the vapor-phase ligand metathesis of TaH2(CH3O)3 with AlH3 giving TaH3(CH3O)2 and AlH2(CH3O) was studied in ωB97M-V//ωB97X-D3(BJ) (remark: not checked against measurements; the saddle lies below the separated products), where its activation enthalpy at 298 K (from separated reactants, singlet path) equals -109.7 kJ/mol.
Within r2SCAN+rVV10//rev-vdW-DF2, SiH3CH3(ads) → SiH2CH3(ads) + H(ads) on Me-amd-precovered (3.2 nm⁻²) Co/Si-terminated CoSi(100) (1.56 nm² cell, Me-amd: N,N'-dimethylacetamidinate) (remark: the same calculation in rev-vdW-DF2 missed its lab check on clean surfaces' barriers; the layer rearranges into a lower form than its reference; the layer has a lower arrangement that the search missed; the slab's lower magnetic state isn't used) is found to have a reverse activation barrier from the separately adsorbed products of 0.81 eV.
A C atom (in C5H10O2; bonded to 4 C) of reacted tBuCOOH (turned into C6H13O2 (with CH3 from the slab, on Si)) on a-SiO2 capped with 2.1 trimethylsiloxy and 2.1 OH groups per nm² (coverage 0.69 per nm²) was studied in PBEsol ΔSCF on r2SCAN+rVV10 geometries (remark: its lab check passed, but had no case like this; one small patch, and a learned potential made the glass; the surface is metastable, as it has a lower form; other products may be lower), where its core-level C 1s binding energy (from the vacuum level of the adsorbate-free surface, calibrated to one measured line) equals 289.76 eV.
Within HSE, interstitial iron in magnesium aluminium oxide spinel (space group Fd-3m) (with the pure elements as reservoirs) (remark: a lower state may be missing; a hybrid suits this metal reservoir poorly; not checked against measurements) is found to have a formation energy with Fermi level at valence band top (charge -1) of 14.84 eV.
Cleavage through a sheet of interstitial B in the (111) plane of Al (space group Fm-3m) (3.63 B per nm² or 1 per 4 primitive cells of the plane, neutral cell, cut between atomic planes 2.30 Å apart) was studied in r²SCAN (remark: not checked against measurements), where its change in the relaxed work of separation per B atom (its segregation energy from the crystal to the new surface, negative if it embrittles) equals -0.11 eV, its relative change in the relaxed work of separation (from the pure crystal's) equals -3.3 % and its relaxed work of separation (both faces together) equals 1.827 J/m².
Within HSE06 on r2SCAN+rVV10 geometries, ZnO:Be (8.33 cat%), layered hexagonal structure with the layers fixed flat (clamped to the wurtzite phase's (0001) plane at -2% biaxial strain, one quasi-random Zn44Be4O48 cell) (remark: not checked against measurements) is found to have an energy relative to the wurtzite film of 328.4 meV per formula unit.
Within transition-state theory on rev-vdW-DF2//r2SCAN+rVV10, the reaction N-TaCl4* + H → N-TaCl3* + HCl (ligand's removal by a hydrogen atom; following N-H* + TaCl5 → N-TaCl4* + HCl; the grafted Ta is bonded to one N of the surface) on θ-TaN(0001), with a full layer of NH in the places of the next N (0.89 nm² cell) (remark: not checked against measurements; its electronic state is in doubt) is found to have a log10 of the rate constant of crossing the barrier in s⁻¹ (from the adsorbed state, 100 °C) of 11.3 and a log10 of the rate constant of crossing the barrier in s⁻¹ (from the adsorbed state, 200 °C) of 11.5.
Within HSE06 ΔSCF on r2SCAN geometries, a silicon atom occupying an aluminum lattice site neighboring a zirconium atom occupying an aluminum lattice site in α-aluminum(III) oxide (charge 0, atom: Si with 3 O at 1.72 Å, part of the defect) (remark: such values missed their lab check; the frozen core may make Si's shifts 10 to 20% too large) is found to have a core-level Si 2p binding-energy shift (relative to Si on Al's site at charge +1) of -2.96 eV.
Within r²SCAN, an O atom (bonded to 1 In, 2 Ga and 1 Zn at 1.98 to 2.12 Å) in amorphous In-Ga-Zn oxide (In:Ga:Zn = 2:3:1) (defect-free, quenched sample 6) (remark: such values missed their lab check; a learned potential made the glass) is found to have a quadrupole coupling C_Q of ¹⁷O of -1.37 MHz and a field-gradient asymmetry η of 0.68.
Within r2SCAN with a full core hole, an O atom (neighbours In at 2.08 Å (which has 4 O), In at 2.20 Å (5 O), In at 2.22 Å (5 O), In at 2.23 Å (5 O); 2.3 Å from the defect) at an O vacancy (charge 0; the missing O was bonded to 3 In; nearest metals In at 1.7 Å, In at 1.9 Å, In at 2.3 Å, In at 3.1 Å and Ga at 3.3 Å) in amorphous In-Ga-Zn oxide (In:Ga:Zn = 2:1:1) (remark: such values missed their lab check; a learned potential made the glass) is found to have a shift of the onset of the O K-edge absorption (relative to the same atom without the defect) of -0.28 eV and a shift of the centroid of the O K-edge absorption (relative to the same atom without the defect) of -0.07 eV.
Within r2SCAN on HSE06 geometries, a titanium atom occupying a hafnium lattice site neighboring an oxygen self-interstitial in ferroelectric orthorhombic hafnium(IV) oxide (charge -1, spin 1/2, about C1 symmetry, nucleus: O with 3 Hf at 2.06 to 2.15 Å, 2.44 Å from the atom with the most spin) (remark: this charge is never the stable one; the electron may be partly the host's own; in a test radical the isotropic part was over 25% off the all-electron value) is found to have an isotropic ¹⁷O hyperfine coupling a of -9.51 MHz and an axial ¹⁷O hyperfine coupling b (A∥ = a + 2b) of -7.63 MHz.
V_O + 2 H near the a-SiO2/a-InGaZnO4 interface (5.6 Å into the amorphous SiO2 from interface 2) was studied in HSE (remark: one site in one model; the passivant doesn't stay bonded at the defect; binding against interstitial H probably comes from the glass's unlike sites, not an attraction; includes a wider rearrangement of the stack; an unsure charge correction; its depth differs with its charge; not checked against measurements), where its binding energy (positive if bound) relative to 2 separate atoms of interstitial H 4.1 Å into the amorphous SiO2 (Fermi level at mid-gap of amorphous InGaZnO4) equals 1.69 eV.
Within r2SCAN+rVV10//rev-vdW-DF2, decomposition of Ni(CH2CHCH2)2* to Ni(CH2CHCH2)(CH2CHCH)* + H* on Al/Ni-terminated NiAl(110) preloaded with 10.7 H/nm² (0.94 nm² cell) (remark: the same calculation in rev-vdW-DF2 missed its lab check on clean surfaces' barriers; the layer rearranges into a higher form than its reference, and a lower one may exist) is found to have an activation barrier from the adsorbed reactant of 1.36 eV, an energy of the transition state relative to the gas-phase reactant of 0.58 eV and an energy of the transition state less that on the clean surface, both relative to the gas of 1.10 eV.
Vacancy-mediated migration of ruthenium in rhodium aluminide (space group Pm-3m) (starting from Ru on Al's site and a vacancy of Al, whose lowest pair has Ru moved to Rh's site) was studied in r²SCAN (remark: this method missed its lab check; an upper bound), where its activation energy of diffusion at a fixed vacancy concentration equals 2.04 eV.
Within PBEsol on r2SCAN geometries, vacancy-mediated migration of beryllium in tungsten monocarbide (space group P-6m2) (on C's site, paired with a vacancy of C) (remark: not checked against measurements) is found to have a solute-vacancy binding energy (positive if they attract) of 0.36 eV.
An O atom (neighbours Zn at 1.87 Å (which has 4 O), Zn at 1.90 Å (4 O), Zn at 1.93 Å (4 O); 2.41 Å from the defect) at an O vacancy holding one H (charge +1; as H on metal; the missing O was bonded to 1 Ga and 3 Zn; nearest metals Zn at 1.7 Å, Zn at 2.1 Å, Ga at 2.7 Å, Zn at 2.7 Å and Ga at 3.5 Å) in amorphous multicomponent oxide with In, Ga and Zn cations in a mole ratio of 1:3:6 was studied in HSE06 on r2SCAN geometries (remark: such values missed their lab check; a learned potential made the glass), where its quadrupole coupling C_Q of ¹⁷O equals 2.74 MHz and its field-gradient asymmetry η equals 0.30.
Within rev-vdW-DF2, chd adsorbed on Al/Ru-terminated RuAl(110) (chd: 1,3-cyclohexadiene) (remark: this method missed its lab check on binding energies) is found to have a harmonic free energy of adsorption at 10 Pa (200 °C) of -0.78 eV, a harmonic free energy of adsorption at 10 Pa (300 °C) of -0.51 eV and a harmonic free energy of adsorption at 10 Pa (400 °C) of -0.23 eV.
Within DD-r2SCAN, a missing carbon atom neighboring interstitial hydrogen in 4H-carborundum (on the quasi-cubic site of C, net spin 1 μB at charge +2 and 0 μB at charge +1, in a metastable form at charge +2) (remark: one charge is never the lowest (negative U); such values missed their lab check) is found to have a vertical emission energy if radiative (electron capture at charge +2) of 1.79 eV, a vertical photoionization energy (electron release from charge +1) of 3.49 eV and a vertical photoionization energy (hole release from charge +2) of 1.71 eV.
The band of the umbrella of CH3 bonded to N (mixed with the antisymmetric deformation of CH3 bonded to Si; 2 modes per cell) at the reacting site after the step SiMe3(NMe2) → SiMe3* + NMe2* on bare GaAs(110) (1.4 nm² cell) was studied in GGA-PBEsol (remark: the product may have lower forms), where its harmonic wavenumber (intensity-weighted mean) equals 1364 cm-1.
Within GGA-PBEsol, the band of the Mo-O stretch of O bonded to Ga and Mo (the higher in wavenumber of 2 such; one mode per cell) at the reacting site after the step O-MoO2Cl* + H2O → O-MoO2(OH)* + HCl (earlier: MoO2Cl2 binds at O-H and loses Cl as HCl) on amorphous InGaZnO4 with 6.9 OH per nm² (1.2 nm² cell) (remark: such values missed their lab check in r2SCAN+rVV10; one small patch, and a learned potential made the glass; the product may have lower forms) is found to have a harmonic wavenumber of 903 cm-1.
Within HSE, oxygen vacancy (V_O) in the vicinity of the GeO2/Ge(001) interface (4.8 Å into the amorphous GeO2 from interface 1, at a site bonded to 2 Ge) (remark: one site in one model; one charge is only metastable; this method missed its lab check) is found to have a transition level above valence band of amorphous GeO2 (0/-1) of 4.70 eV and a transition level below conduction band of amorphous GeO2 (0/-1) of 0.48 eV.
Within ωB97X-D3(BJ), the vapor-phase ligand metathesis of BBr3 with AlI3 giving BBr2I and AlBrI2 is found to have a B-I distance (new bond in the first product) of 2.10 Å, a B-I Mayer bond order (new bond in the first product) of 1.35, a Hirshfeld charge on the B in the first product of 0.06 e, a Al-Br distance (new bond in the second product) of 2.23 Å, a Al-Br Mayer bond order (new bond in the second product) of 1.26 and a Hirshfeld charge on the Al in the second product of 0.38 e.
[Ca(C2O4)(OH)(H2O)5]⁻(aq) (pentagonal bipyramidal, singlet, ligand bound by 1 carboxyl O; ligand, in any protonation state: oxalate) was studied in ωB97M-V/SMD//B3LYP-D4 with 12 explicit outer waters, where its total intrinsic atomic orbital charge on the outer waters equals -0.29 e.
Within r2SCAN+rVV10, one H2 molecule in As2Se3 in non-crystalline form (at one cell's lowest site, centred 3 Å from the nearest atom of the undisturbed glass, closest contact H to Se 3.00 Å, at rest) (remark: a learned potential made the glass) is found to have a harmonic wavenumber of the guest with the glass held still (highest mode) of 4310 cm-1, a harmonic wavenumber of the guest with the glass held still (2nd highest mode) of 350 cm-1, a harmonic wavenumber of the guest with the glass held still (3rd highest mode) of 310 cm-1, a harmonic wavenumber of the guest with the glass held still (4th highest mode) of 220 cm-1, a harmonic wavenumber of the guest with the glass held still (5th highest mode) of 170 cm-1 and a harmonic wavenumber of the guest with the glass held still (6th highest mode) of 130 cm-1.
Fe substituting for Ge at an undissociated screw dislocation in germanium (space group Fd-3m) (Burgers vector 1/2⟨110⟩, line along ⟨110⟩, core structure: glide set, reconstructed with a double period, one defect per 16.1 Å of line) was studied in dielectric-dependent r2SCAN hybrid on r2SCAN geometries (remark: the same calculation in r2SCAN missed its lab check in Si; an electronic state is unsure), where its binding energy to the dislocation (positive if they attract, charge -1) equals 0.76 eV.
Within r2SCAN+rVV10 + transition-state theory with a kT/h prefactor, a normal Si–O bond near the interface of SiO2 on Si0.75Ge0.25(001) with its lattice strained to that of Si (0.6 Å into the Si0.75Ge0.25 from interface 1, total charge 0, reaction: Si-O + HF → Si-F + H-O) (remark: one path at one site in one model; not checked against measurements) is found to have a log10 of the zero-point-corrected forward rate per second (at 125 °C) of 0.1, a log10 of the zero-point-corrected forward rate per second (at 400 °C) of 5.6, a log10 of the zero-point-corrected reverse rate per second (at 125 °C) of 9.0 and a log10 of the zero-point-corrected reverse rate per second (at 400 °C) of 10.8.
N_1 on Mo(100) was studied in transition-state theory on PBEsol (remark: the same calculation in r2SCAN+rVV10 missed its lab check on barriers; probably depends on the cell's size), where its rate per path of hopping in the easiest direction (25 °C) equals 3.5e-08 s⁻¹, its rate per path of hopping in the easiest direction (100 °C) equals 0.00043 s⁻¹, its rate per path of hopping in the easiest direction (250 °C) equals 20 s⁻¹ and its rate per path of hopping in the easiest direction (400 °C) equals 7600 s⁻¹.
Within ωB97M-V/SMD//B3LYP-D4, Si–N bond cleavage in Si(CH3)(NH2)2-NHSiH3 (SiCN cluster model) by HF2⁻ and NH4⁺ in aqueous solution (3 further explicit waters, etchant at 1 mol/L, its parts already together, associative path) (remark: this method missed its lab check; probably overstates the barrier, as another protonated group would leave first; another path, with a much lower barrier, may be taken instead; ωB97M-V's Si-N barriers are far below those from measured etch rates) is found to have a Gibbs energy barrier at 25 °C (largest rise from the reactants or any minimum reached first) of 39.2 kJ/mol and a log10 of the Eyring rate per bond in s⁻¹ (25 °C, 1 mol/L of preassociated etchant) of 5.9.
the product complex of the gas-phase reaction Ru(cyclo[CHCHCHCHN])(EtCp) + Si(NH2)4 → Ru(cyclo[CHCHCHCHN])(NHSi(NH2)3) + EtCpH (singlet; second reactant: a molecular model of an amino group; surface modeled: silicon nitride; EtCpH: 1-ethylcyclopentadiene) was studied in PBE0-D3(BJ)//ωB97X-D3(BJ) (remark: not checked against measurements), where its enthalpy at 298 K relative to the separated reactants equals 144.4 kJ/mol.
Within DD-r2SCAN, a titanium atom occupying an aluminum lattice site in wurtzite aluminium nitride (space group P63mc) (net spin 0 μB at charge +1 and 1 μB at charge 0) (remark: such barriers missed their lab check, and real ones can be far lower) is found to have a Marcus capture barrier (electron capture at charge +1) of 0.90 eV and a Marcus capture barrier (hole capture at charge 0) of 2.49 eV.
Within r2SCAN+rVV10//rev-vdW-DF2, the surface reaction COH* → CO* + H* over η2-CuAl(001) (Al/Cu termination, b < c < a setting) (remark: not checked against measurements) is found to have a reaction energy (each species adsorbed separately) of -0.75 eV.
Zr on Nb's site in NbN (space group P-6m2) was studied in PBEsol on r2SCAN geometries (remark: not checked against measurements), where its solution energy (against bulk Zr and bulk Nb) equals -0.32 eV.